r2SCAN gives Ca6MgAg2 (Immm) a volumetric mass density of 2.69 g/cc, a decomposition energy ΔEd (compound minus competing phases) of 10 meV/atom, a cohesive energy of the solid of 2.39 eV/atom and a DOS at the Fermi level of 0.88 per eV per atom.

r2SCAN predicts that Co4Fe3Ti (Im-3m) has a volumetric mass density of 7.92 g/cc, a decomposition energy ΔEd (compound minus competing phases) of 28 meV/atom, a cohesive energy of the solid of 4.94 eV/atom and a DOS at the Fermi level of 0.39 per eV per atom.

r²SCAN+rVV10 predicts that K4Zn3In2Sb3 (P3m1) has a volumetric mass density of 4.09 g/cc, a decomposition energy ΔEd (compound minus competing phases) of 58 meV/atom, a cohesive energy of the solid of 2.25 eV/atom and a DOS at the Fermi level of 0.15 per eV per atom.

PBE gives Al2O3 (Pbcn) a volumetric mass density of 3.95 g/cc, a decomposition energy ΔEd (compound minus competing phases) of 93 meV/atom and a cohesive energy of the solid of 6.13 eV/atom. In experiments on Al2O3 (hexagonal, R-3c), the density is 3970 kg/m³, or 3.97 g/cm³. In experiments on Al2O3 (phase not stated), the cohesive energy is 6.428 eV per atom.

PBE gives SnLi2F6 (P-31m) a volumetric mass density of 4.01 g/cc, a decomposition energy ΔEd (compound minus competing phases) of -111 meV/atom and a cohesive energy of the solid of 4.21 eV/atom.

r²SCAN+rVV10 gives K2MgSiS4 (I-42m) a volumetric mass density of 2.35 g/cc, a decomposition energy ΔEd (compound minus competing phases) of 26 meV/atom and a cohesive energy of the solid of 3.98 eV/atom.

r2SCAN predicts that PtNa2H6 (I4/mmm) has a volumetric mass density of 3.63 g/cc and a cohesive energy of the solid of 2.80 eV/atom.

r2SCAN gives Mn2PrNaO6 (I4/mmm) a volumetric mass density of 5.85 g/cc.

r²SCAN+rVV10 predicts that NaRbO (R-3m) has a volumetric mass density of 3.31 g/cc, a decomposition energy ΔEd (compound minus competing phases) of 66 meV/atom and a cohesive energy of the solid of 2.81 eV/atom.

r²SCAN+U predicts that RuCrO4 (I41md) has a volumetric mass density of 5.88 g/cc.

PBE gives Ba9Ag2As2S7 (R-3m) a volumetric mass density of 4.77 g/cc, a decomposition energy ΔEd (compound minus competing phases) of 3 meV/atom and a cohesive energy of the solid of 4.20 eV/atom.

r²SCAN+U gives VSrBaO4 (P4/nmm) a volumetric mass density of 5.64 g/cc and a decomposition energy ΔEd (compound minus competing phases) of 20 meV/atom.

PBE+D3 gives POF3 (P-3m1) a volumetric mass density of 2.19 g/cc. Experiment gives POF3 (phase not stated) a density of 1.7 g/cm³ (at the melting point).

r2SCAN predicts that Eu2PF2 (P-3m1) has a volumetric mass density of 6.26 g/cc, a decomposition energy ΔEd (compound minus competing phases) of 22 meV/atom, a cohesive energy of the solid of 4.88 eV/atom and a DOS at the Fermi level of 1.25 per eV per atom.

r²SCAN+U gives Mn2TeO6 (P21/c) a volumetric mass density of 5.71 g/cc and a decomposition energy ΔEd (compound minus competing phases) of 6 meV/atom. As measured, Mn2TeO6 (trirutile, P42/mnm) has a density of 5.72 g/cm³ (powder, X-ray density).

PBE gives LuPt4Si2 (P42/mnm) a volumetric mass density of 14.48 g/cc, a cohesive energy of the solid of 5.98 eV/atom and a DOS at the Fermi level of 0.49 per eV per atom.